Calculated properties

We ran r²SCAN+SOC on a (001)-oriented Ag8Sn surface (I4/mmm, No. 139) (4.1-Å-thick slab) (remark: doubtful) and found that its DOS near E_F (about ±0.2 eV) is 0.336 states/eV per atom. When a (110)-oriented V5Se4 surface (I4/m, No. 87) (13.0-Å-thick slab) is calculated with DFT-PBEsol, the DOS near E_F (about ±0.2 eV) is 0.890 states/eV per atom. When the (100) surface of YScGa (P4/nmm) (10.6 Å film) is calculated with DFT-r2SCAN, the DOS near E_F (about ±0.2 eV) is 1.443 states/eV per atom. When a (11-20)-oriented CuAl3 surface (R-3m, No. 166) (4.2-Å-thick slab) is calculated with DFT-r2SCAN, the DOS near E_F (about ±0.2 eV) is 0.396 states/eV per atom. We ran r²SCAN+SOC on a (100)-oriented CaRh2GaGe surface (I4mm, No. 107) (4.2-Å-thick slab) and found that its DOS near E_F (about ±0.2 eV) is 0.665 states/eV per atom. We ran DFT-PBEsol on a (100)-oriented PtAg2 surface (P2/m, No. 10) (13.8-Å-thick slab) and found that its DOS near E_F (about ±0.2 eV) is 0.422 states/eV per atom. We ran r²SCAN+rVV10 on a (100)-oriented Zr2Ge surface (P4/nmm, No. 129) (9.8-Å-thick slab) and found that its DOS near E_F (about ±0.2 eV) is 1.077 states/eV per atom. When a (100)-oriented KRh2P2 surface (I4/mmm, No. 139) (7.8-Å-thick slab) is calculated with DFT-r2SCAN, the DOS near E_F (about ±0.2 eV) is 0.662 states/eV per atom. When a (001)-oriented Pd4Te surface (P-421c, No. 114) (5.7-Å-thick slab) is calculated with rVV10, the DOS near E_F (about ±0.2 eV) is 0.838 states/eV per atom. When a (11-20)-oriented HfAuIn surface (P-6m2, No. 187) (7.0-Å-thick slab) is calculated with BEEF-vdW, the DOS near E_F (about ±0.2 eV) is 0.863 states/eV per atom. When the (110) facet of tungsten(IV) oxide (WO2) (Fm-3m, No. 225) (3.5-Å-thick slab) is calculated with DFT-PBEsol, the DOS near E_F (about ±0.2 eV) is 0.772 states/eV per atom. When CoGa2 (I4/mmm, No. 139) is calculated with TM, the DOS near E_F (about ±0.2 eV) is 0.566 states/eV per atom. When tetra-auricupride (AuCu) is calculated with HLE17, the DOS near E_F (about ±0.2 eV) is 0.259 states/eV per atom. We ran DFT-PBEsol on HfTa2Nb2C5 (C2/m, No. 12) and found that its DOS near E_F (about ±0.2 eV) is 0.310 states/eV per atom, its VRH shear modulus G is 223.4 GPa, its isotropic Young's modulus in the Voigt–Reuss–Hill (VRH) scheme is 542.4 GPa, its Hill-averaged Poisson ratio is 0.214, its longitudinal sound velocity v_l (polycrystalline) is 7.254 km/s and its transverse elastic wave velocity in the polycrystal is 4.375 km/s. We ran DFT (LDA) on a (110)-oriented Y5GaAl4 surface (P4/mmm, No. 123) (5.0-Å-thick slab) and found that its DOS near E_F (about ±0.2 eV) is 0.814 states/eV per atom. When Ta3Ge2 (P4/mbm, No. 127) is calculated with DFT-HSE06, the DOS near E_F (about ±0.2 eV) is 0.426 states/eV per atom. We ran DFT (LDA) on HfTaSe2Te2 (Cm, No. 8) and found that its DOS near E_F (about ±0.2 eV) is 0.438 states/eV per atom. We ran OFR2 on the (101) surface of Nb4ZnSi (P4/mcc) (7.8 Å film) and found that its DOS near E_F (about ±0.2 eV) is 0.885 states/eV per atom. When a (10-11)-oriented Mg4YCu2 surface (R-3m, No. 166) (12.2-Å-thick slab) is calculated with DFT (LDA) (remark: doubtful), the DOS near E_F (about ±0.2 eV) is 0.440 states/eV per atom. We ran r²SCAN+SOC on the (100) surface of Sc2Pd2Sn (P4/mbm) (15.0 Å film) and found that its DOS near E_F (about ±0.2 eV) is 0.479 states/eV per atom. We ran DFT (LDA) on a (100)-oriented TaCo5 surface (Cmmm, No. 65) (7.1-Å-thick slab) and found that its DOS near E_F (about ±0.2 eV) is 1.487 states/eV per atom, its spin polarization near the Fermi level is -60.94 % and its maximum local spin moment is 1.576 μ_B. When Sc3RuAg2 (P4/mmm) is calculated with AM05, the DOS near E_F (about ±0.2 eV) is 0.733 states/eV per atom. When Pd2Te3 (P-3m1, No. 164) is calculated with DFT-PBEsol, the DOS near E_F (about ±0.2 eV) is 0.524 states/eV per atom. We ran DFT-PBEsol on a (001)-oriented film of Ba3Sr (t_film ≈ 14 Å, surface ∥ parent {110}_cubic, outermost Ba → Ca) and found that its DOS near E_F (about ±0.2 eV) is 1.217 states/eV per atom. We ran TASK on a (010)-oriented Ta3Mo surface (Immm, No. 71) (4.6-Å-thick slab) and found that its DOS near E_F (about ±0.2 eV) is 1.222 states/eV per atom. We ran r²SCAN+rVV10 on a (100)-oriented Cd2SSe surface (Pmmn, No. 59) (9.7-Å-thick slab) and found that its DOS near E_F (about ±0.2 eV) is 0.120 states/eV per atom. We ran r²SCAN+D3(BJ) on the (001) facet of strontium mononitride (SrN) (C2/m, No. 12) (13.3-Å-thick slab) and found that its DOS near E_F (about ±0.2 eV) is 0.621 states/eV per atom. We ran WC on Ir2PdGa3 (P4/mmm, No. 123) and found that its DOS near E_F (about ±0.2 eV) is 0.245 states/eV per atom. We ran DFT-PBEsol on Pt2PdCu3 (P4/mmm, No. 123) and found that its DOS near E_F (about ±0.2 eV) is 0.997 states/eV per atom, its VRH shear modulus G is 63.95 GPa, its isotropic Young's modulus in the Voigt–Reuss–Hill (VRH) scheme is 174.3 GPa, its elastic constant C11 is 311.6 GPa, its elastic constant C12 is 153.6 GPa and its elastic constant C13 is 190.9 GPa. When a (101)-oriented Ta5Fe surface (P4/mmm, No. 123) (12.1-Å-thick slab) is calculated with DFT-HSE06, the DOS near E_F (about ±0.2 eV) is 0.728 states/eV per atom, the spin polarization near the Fermi level is -3.83 % and the maximum local spin moment is 2.593 μ_B. When the (10-10) surface of Sc3AgAl3Ge2 (P-62m) (17.5 Å film) is calculated with DFT-PBEsol, the DOS near E_F (about ±0.2 eV) is 0.507 states/eV per atom. We ran DFT-HSE06 on a (110)-oriented In3Se2S2 surface (C2/m, No. 12) (7.4-Å-thick slab) and found that its DOS near E_F (about ±0.2 eV) is 0.334 states/eV per atom.